First-principles data

Formula & Symmetry & Case & experiment & Method & Remark & Result \\
\hline
orthorhombic H$_2$MnFeO$_4$ & #26 & uniaxial strain ∥ [010]: -1% & - & PET-OMat-S (machine-learned potential) & - & E(ε) − E(0) 0.370 meV/atom; σ$_{uniaxial}$ (tensile > 0) -1.297 GPa \\
rhombohedral MoSTe & #160 & (0001) in-plane biaxial strain of +1.2% & - & LDA+SOC & - & computed minimum direct band gap 1.247 eV \\
rhombohedral AgBiO$_2$ (silver bismuth oxide) & #166 & (0001) in-plane biaxial strain of +1.5% & - & r²SCAN & - & effective mass of electrons 0.46 mₑ \\
1T-HfSe2 & P-3m1 & +1% biaxial strain in the (0001) plane & - & vdW-DF2 & - & direction-averaged hole mass m$_h$ (harmonic mean) 0.634 mₑ; E(ε) − E(0) 2.116 meV/atom; avg. in-plane stress (+ = tension) 1.191 GPa \\
tetragonal CoAlCu$_2$ intermetallic & #99 & - & - & PBEsol & - & Drude plasma energy ħω_p along the c axis 3.801 eV; mean ρ$_0$ × λ over crystal directions 11.55 10⁻¹⁶ Ω m²; basal-plane ρλ 10.30 10⁻¹⁶ Ω m²; product of resistivity and electron mean free path along the c direction 15.23 10⁻¹⁶ Ω m² \\
HgGeBr$_5$Cl & - & 2D slab & - & PBE+D3 & doubtful & IP 6.82 eV \\
trigonal WSSe & #164 & P-3m1 ordering, 10% unlike pairs & - & PET-OMAD-S (machine-learned potential) & doubtful: it includes the strain energy of another functional's geometry & total energy with respect to the P3m1-ordered phase 0.038 meV/atom \\
413 MAX phase Ti$_4$AlN$_3$ & - & - & - & PET-OMat-S (machine-learned potential) & - & E$_{form}$ -1.50 eV/atom \\
trigonal BiGe$_2$SbTe$_5$ & #156 & - & - & PET-OMat-S (machine-learned potential) & doubtful: it includes the strain energy of another functional's geometry & E$_{form}$ -0.13 eV/atom \\
TiPBr & P-6m2 & -1.5% biaxial strain in the (0001) plane & - & r²SCAN+rVV10 & - & E(ε) − E(0) 5.625 meV/atom; avg. in-plane stress (+ = tension) -2.471 GPa \\
cubic ordered Sn$_{0.25}$Si$_{0.75}$C & #215 & uniaxial strain ∥ [111]: +1.6% & - & PBE & - & V/N 11.9 Å3/atom \\
tetragonal ordered Sn$_{0.2}$Si$_{0.8}$C & #119 & sheared by +5.4% between the [100] and [001] axes & - & PBEsol+D3 & - & computed band gap 0.87 eV \\
SnSiGe2 & P3m1 & -1% biaxial strain in the (0001) plane & - & LDA & - & V/N 23.4 Å3/atom \\
tetragonal RuCuAl$_4$ intermetallic & #123 & - & - & vdW-DF-cx & - & computed band gap 0.00 eV \\
tetragonal Pb$_3$SnTi$_2$O$_9$ (lead tin titanium oxide) & #99 & - & - & PBE & - & V/N 14.5 Å3/atom \\
trigonal Sn$_2$GePb & #156 & uniaxial strain ∥ [0001]: -2% & - & rev-vdW-DF2 & - & V/N 34.8 Å3/atom \\
cubic SnP$_2$ (tin phosphide) & #205 & - & - & PBEsol & - & computed band gap 0.00 eV \\
rhombohedral Cs$_2$CdSeSO$_6$ & #160 & P = 4.5 GPa & - & LAK & - & effective mass of electrons 0.70 mₑ \\
HfZr2O6 & I4/mmm & - & - & revPBE & doubtful: it includes the strain energy of another functional's geometry & E$_{form}$ -3.18 eV/atom \\
tetragonal Ba2CuTeO6 & I4/m & on the lattice of Sr2CuTeO6 & - & PBE & - & magnetic moment 0.10 μB per atom \\
orthorhombic TiSiSe$_2$ & #25 & fixed TiSiS$_2$ cell & - & rev-vdW-DF2 & - & density of states at the Fermi level 0.488 states/eV per atom; mean Fermi velocity ⟨v$_F$⟩ 3.122 10⁵ m/s \\
tetragonal ordered Ba$_{0.5}$Sr$_{0.5}$TiO$_3$ & #107 & - & Ba0.5Sr0.5TiO3 (alloy, Pm-3m): optical gap = 3.2 eV (film, spin-coated at 8000 rpm on Si(100), annealed 850 C, reflectance Tauc plot) & PBE & - & computed band gap 1.81 eV \\
triclinic Bi$_3$AsO$_7$ & #2 & (001) in-plane biaxial strain of -1% & - & LDA & - & direction-averaged hole mass m$_h$ (harmonic mean) 1.558 mₑ \\
TaNbO5 & Pmn21 & -1.5% biaxial strain in the (001) plane & - & PBEsol & - & V/N 13.6 Å3/atom \\
tetragonal ordered Hf$_{0.25}$Zr$_{0.25}$Ti$_{0.5}$O$_2$ & #82 & - & - & MACE-MPA-0+D3(BJ) (machine-learned potential) & - & E$_{form}$ -3.44 eV/atom \\
YHfCoNi & Pmc21 & +1.6% uniaxial strain along [100] & - & PBE & - & lattice parameter a 4.292 angstrom; cell parameter along the b axis 5.108 angstrom; unit-cell edge length c 6.508 angstrom; mass density 8.962 g/cm³; mean NN distance 2.624 angstrom; shortest Ni–neighbor distance in the first coordination shell 2.597 angstrom \\
trigonal Au$_4$CuAgSn$_6$ intermetallic & #156 & uniaxial strain ∥ [0001]: +1% & - & PBEsol & - & V/N 21.8 Å3/atom \\
tetragonal KMgSb (potassium magnesium antimonide) & #129 & - & - & r²SCAN & - & effective mass of electrons 0.29 mₑ \\
tetragonal ordered HfGe$_{0.5}$Si$_{0.5}$O$_4$ & #82 & - & - & PBE & - & effective mass of electrons 1.24 mₑ \\
SrPbTi2O6 & P4/mmm & +1.5% biaxial strain in the (001) plane & - & revTPSS & doubtful: the result may have an error that comes from the set-up or the analysis & effective mass of electrons 0.65 mₑ \\
tetragonal PbVO$_3$ & - & spins antiparallel between neighbouring (100) planes & - & SCAN & doubtful: it includes the strain energy of another functional's geometry & energy difference E − E$_{FM}$ (reference initialized as FM) -10.74 meV per V atom \\
trigonal ordered MoS$_{0.5}$Se$_{1.5}$ & #156 & - & - & PET-OMat-S (machine-learned potential) & doubtful: it includes the strain energy of another functional's geometry & E$_{form}$ -0.70 eV/atom \\